Calculated properties

formula, space group, system, functional, remark, result
one Pt adatom on strained Ag(111) (ε_xx = ε_yy = +1.5%), -, -, r²SCAN+rVV10, not checked against measurements, hopping diffusion barrier in the easiest direction 0.060 eV
amorphous In-Zn oxide (In:Zn = 5:1), -, "O atom (bonded to 4 In; 2.74 Å from the defect) at interstitial H (charge -1; as H on metal; nearest metals Zn at 1.7 Å, In at 2.2 Å, In at 2.4 Å, Zn at 3.1 Å and In at 3.1 Å)", LAK on r²SCAN geometries, such values missed their lab check; a learned potential made the glass; usually not the lowest form at this charge; includes a lasting rearrangement of the glass, quadrupole coupling C_Q of ¹⁷O -2.08 MHz
hydroxylated α-Al2O3(0001) slab bearing 15.3 bridging OH per square nanometer of surface, -, "band of the bend of OH bonded to two Al (mixed with the bend of OH bonded to two Al and Mo; the 2nd highest in wavenumber of 3 such; 5 modes per cell) at the reacting site after the step O-H* + O-MoF5* → (O)2MoF4* + HF (earlier: MoF6 binds at O-H and loses F as HF), 1.4 nm² supercell", r²SCAN+rVV10, the product may have lower forms, share of the named motion in the band 76 %
monoclinic ZrO2, "P21/c, no. 14", "Ti at the Zr position complexed with F at the O position (Ti_Zr–F_O), charge -1, spin 1, on the O site with 3 Zr at a mean 2.09 Å, about C1 symmetry, nucleus: Zr with 7 O at 2.09 to 2.27 Å, 3.28 Å from the atom with the most spin", r²SCAN on HSE06 geometries, hardly checked against measurements for such a metal; the isotropic part is numerically unsure by about 3 MHz; the isotropic part lacks core polarization; in a test radical the isotropic part was over 25% off the all-electron value, isotropic ⁹¹Zr hyperfine coupling a 2.44 MHz
amorphous 5:1:6 indium-gallium-zinc oxide, -, "Zn atom (bonded to 4 O; 3.32 Å from the defect) at an O vacancy holding one H (charge -1; as H on metal; the missing O was bonded to 2 In and 2 Zn; nearest metals Zn at 2.0 Å, In at 2.0 Å, Zn at 2.2 Å, In at 2.4 Å and Zn at 3.1 Å)", HSE06 on r²SCAN geometries, "such values missed their lab check; a learned potential made the glass; it may ionize in a larger cell; metals trap two of the electrons, and in HSE06 such forms are almost never as stable as charge +1", quadrupole coupling C_Q of ⁶⁷Zn -11.2 MHz
SiO2/Si3N4 interface, -, Si atom (bonded to 4 N at 1.64 to 1.84 Å; 1.6 Å from the defect's centre; 3.9 Å into the amorphous Si3N4 from the interface) at an N dangling bond (backed by two Si) (charge -1; 4.4 Å into the amorphous Si3N4 from the interface) in a stack, PBEsol ΔSCF on HSE06 geometries, atoms' shifts narrowly missed their lab check; one small model of the interface; the frozen core made Si's shifts 12% too large in test molecules, core-level Si 2p binding-energy shift (relative to the same atom without the defect) -1.29 eV; initial-state part of the Si 2p shift (relative to the same atom without the defect) -1.24 eV; final-state (screening) part of the Si 2p shift (relative to the same atom without the defect) -0.05 eV
MgZn7Se8, F-43m, "Ge on Mg's site, an ordered alloy", r²SCAN, -, "distance from the Ge atom to its nearest neighbour, Se (charge +2) 2.41 Å; displacement of the Ge atom from the lattice site (charge +2) 0.01 Å; distance from the Ge atom to its nearest neighbour, Se (charge 0) 2.64 Å; displacement of the Ge atom from the lattice site (charge 0) 0.21 Å"
α-quartz GeO2, P3121, "N on O's site next to interstitial H, charge 0, atom: N with 1 H at 1.02 Å and 2 Ge at 1.81 Å, part of the defect", r²SCAN, -, Bader charge of N (ground state) -1.50 e